Computed values

crystal	space group	system	functional	remark	result
β-Ga2O3	C2/m	N on O's site next to interstitial H, on the O site with 3 Ga neighbours at a mean 1.87 Å, net spin 1 μB at charge +1 and 0 μB at charge 0, in a metastable form at charge 0	DD-r2SCAN	one charge is never the lowest (negative U)	(1+/0) level relative to the valence band maximum 3.48 eV; (1+/0) level's depth below the conduction band minimum 2.06 eV
InAl3As4	P-43m	Ca on Al's site, an ordered alloy	HSE06 hybrid DFT	not converged with the cell's size; not checked against measurements	(0/1-) level relative to the valence band maximum 0.22 eV; (0/1-) level's depth below the conduction band minimum 1.93 eV
cubic Y2O3	Ia-3	Al on Y's site next to Al on Y's site, in its lowest form at each charge	HSE06 hybrid DFT	not checked against measurements	(0/1-) level relative to the valence band maximum 5.22 eV; pressure coefficient of the energy separation from the VBM up to the (0/-1) level 38 meV/GPa; d(EC − ET)/dp, 0/-1 level -9 meV/GPa
monoclinic HfO₂	-	Y–W defect pair (Y_Hf–W_Hf), lowest-energy structure taken separately for each charge	r2SCAN meta-GGA	not checked against measurements	(1+/0) level relative to the valence band maximum 2.46 eV; pressure coefficient of the energy separation from the VBM up to the (+1/0) level 10 meV/GPa; d(EC − ET)/dp, +1/0 level -5 meV/GPa
zinc blende GaP	-	Hf substitutional on Ga (Hf_Ga), net magnetization 0 μB (q = +1), 1 μB (q = 0)	HSE06 hybrid DFT	-	(1+/0) level relative to the valence band maximum 1.55 eV; (1+/0) level's depth below the conduction band minimum 0.71 eV
zinc blende SZn	-	vacancy–Ag defect pair (V_S–Ag_Zn), lowest-energy structure taken separately for each charge	DD-r2SCAN	not checked against measurements	(1+/1-) level relative to the valence band maximum 1.83 eV; pressure coefficient of the energy separation from the VBM up to the (+1/-1) level -139 meV/GPa; d(EC − ET)/dp, +1/-1 level 201 meV/GPa
alpha-Al₂O₃	-	Re substitutional on Al (Re_Al), lowest-energy structure taken separately for each charge	r2SCAN meta-GGA	not checked against measurements	(1+/0) level relative to the valence band maximum 4.06 eV; pressure coefficient of the energy separation from the VBM up to the (+1/0) level 3 meV/GPa; d(EC − ET)/dp, +1/0 level 47 meV/GPa
diamond-cubic Ge	-	P–P defect pair (P_Ge–P_Ge), net magnetization 0 μB (q = +2), 1 μB (q = +1)	r2SCAN meta-GGA	the pair isn't bound at some charges; one charge would lose its carrier to a band; this method missed its lab check	(2+/1+) level relative to the valence band maximum -0.01 eV; (2+/1+) level's depth below the conduction band minimum 0.45 eV
interstitial Ag in a-SiN:H with 20 at.% H	-	ensemble mean over amorphous models, lowest-energy site in each	r2SCAN+rVV10 on r2SCAN geometries	not checked against measurements; the glass is a bond-switching model; the guest binds to a flaw of the glass in some cells; charge or spin leaves the guest in some cells; inside a band	(2+/1+) level relative to the valence band maximum -0.38 eV
α-quartz SiO2	P3221	Mg on Si's site next to a vacancy of O, net spin 0 μB at charge 0 and 1 μB at charge -1, in a metastable form at charge 0	HSE06 hybrid DFT	it has rearranged away from the named sites	(0/1-) level relative to the valence band maximum 4.21 eV; (0/1-) level's depth below the conduction band minimum 3.61 eV
stibnite Sb2S3	Pnma	Bi on S's site, on the 4c site with 3 Sb neighbours at a mean 2.75 Å	G₀W₀@r2SCAN + r2SCAN+rVV10 relaxation energies	spin-orbit coupling matters here, and is left out; not converged with the cell's size; not checked against measurements	(5+/3+) level relative to the valence band maximum 0.43 eV
wurtzite BeO	-	B–B defect pair (B_Be–B_Be), lowest-energy structure taken separately for each charge	HSE06 hybrid DFT	the pair may not be bound; its two charges lie on unlike sites or axes; not checked against measurements	(2+/0) level relative to the valence band maximum 6.06 eV; pressure coefficient of the energy separation from the VBM up to the (+2/0) level 18 meV/GPa; d(EC − ET)/dp, +2/0 level 32 meV/GPa
monoclinic As2Se3	P21/c	interstitial Co	DD-RSH-CAM	a lower state may be missing; less sure for a partly filled d or f shell; this method missed its lab check	(0/1-) level relative to the valence band maximum 1.82 eV; (0/1-) level's depth below the conduction band minimum 0.34 eV
extra Y atom in hydrogenated amorphous silicon carbide (SiC:H) with 42% H	-	ensemble mean over amorphous models, lowest-energy site in each	r2SCAN meta-GGA	not checked against measurements; the glass is a bond-switching model; a charge between them is left out, as it didn't stay on the guest; inside a band	(3+/1+) level relative to the valence band maximum -0.27 eV
CN₄Si₂	Aea2	Mo substitutional on C (Mo_C)	DD-RSH-CAM	less sure for a partly filled d or f shell; a charge may not be stable; the carriers may be the host's own	(3-/4-) level relative to the valence band maximum 7.24 eV; (3-/4-) level's depth below the conduction band minimum 0.21 eV
MgAl2O4 spinel	Fd-3m	K on Mg's site	HSE06 hybrid DFT	the carriers may be the host's own; a charge may not be stable; the host's gap may be too narrow; not checked against measurements	(2+/1+) level relative to the valence band maximum 0.42 eV; (2+/1+) level's depth below the conduction band minimum 6.76 eV; (1+/0) level relative to the valence band maximum 0.97 eV; (1+/0) level's depth below the conduction band minimum 6.21 eV
B-O₅Ta₂	-	Ti substitutional on Ta (Ti_Ta)	DD-RSH-CAM	less sure for a partly filled d or f shell; this method missed its lab check	(1+/1-) level relative to the valence band maximum 1.76 eV; (1+/1-) level's depth below the conduction band minimum 3.88 eV
ordered Ga₀.₇₅Al₀.₂₅P	P-43m	Li substitutional on Al (Li_Al), ordered alloy	r2SCAN with HSE06 band edges + a polaron self-interaction correction	not converged with the cell's size; may be too deep	(1-/2-) level relative to the valence band maximum 0.73 eV; (1-/2-) level's depth below the conduction band minimum 1.56 eV
interstitial Cr in a-SiN:H with 20 at.% H	-	ensemble mean over amorphous models, lowest-energy site in each	r2SCAN meta-GGA	not checked against measurements; the glass is a bond-switching model; the guest binds to a flaw of the glass in some cells	(2+/1+) level relative to the valence band maximum 1.47 eV; (1+/0) level relative to the valence band maximum 1.51 eV
Al₇BN₈	Cm	Co substitutional on Al (Co_Al), ordered alloy, Wyckoff position 4b, coordinated by 4 N at an average distance of 1.90 Å	DD-RSH-CAM	less sure for a partly filled d or f shell; this method missed its lab check	(3+/2+) level relative to the valence band maximum 0.76 eV; (3+/2+) level's depth below the conduction band minimum 5.13 eV; (2+/0) level relative to the valence band maximum 1.57 eV; (2+/0) level's depth below the conduction band minimum 4.32 eV; (0/1-) level relative to the valence band maximum 2.32 eV; (0/1-) level's depth below the conduction band minimum 3.58 eV
single Ti adatom on a free-standing 2H WS₂ monolayer with 2% in-plane biaxial compression	-	-	r2SCAN+rVV10 + spin-orbit coupling	the same atoms are lower as another defect; such values missed their lab check	(1+/0) level relative to the valence band maximum 1.01 eV; (1+/0) level's depth below the conduction band minimum 0.75 eV; (+1/0) charge transition level relative to the vacuum level -4.64 eV; (0/1-) level relative to the valence band maximum 2.00 eV; (0/1-) level's depth below the conduction band minimum -0.24 eV; (0/-1) charge transition level relative to the vacuum level -3.65 eV
ordered PbZr₀.₅Ti₀.₅O₃	R3m	Pd substitutional on Ti (Pd_Ti)	HSE06 hybrid DFT	less sure for a partly filled d or f shell; a charge may not be stable; the host's gap is unsure	(0/1-) level relative to the valence band maximum 1.76 eV; (0/1-) level's depth below the conduction band minimum 2.15 eV; (1-/2-) level relative to the valence band maximum 1.88 eV; (1-/2-) level's depth below the conduction band minimum 2.04 eV
added Ga atom in a-Ta₂O₅	-	ensemble mean over amorphous models, lowest-energy site in each	r2SCAN+rVV10 on r2SCAN geometries	not checked against measurements; a learned potential made the glass; a charge between them is left out, as it didn't stay on the guest	(3+/1+) level relative to the valence band maximum 2.81 eV
ordered Hf₀.₅Zr₀.₅O₂	Pc	H–W defect pair (Hᵢ–W_Hf), spin state with total moment 1 μB for defect charge -2 and 0 μB for defect charge -3, metastable form of the defect at charge -2	HISS	this method missed its lab check	(2-/3-) level relative to the valence band maximum 5.63 eV; (2-/3-) level's depth below the conduction band minimum 0.86 eV